At the DD-PBE0 level, H at an interstitial site in amorphous InGaZnO4 formed by cooling at 3 K/ps (model 7 (168 atoms/cell), Fermi level at EC, reservoir ½H2) (remark: a learned potential made the glass; the activation energy is too high, to judge by measurements) shows an E_f + Em (lowest formation energy, long-range migration barrier), q = +1 of 0.79 eV.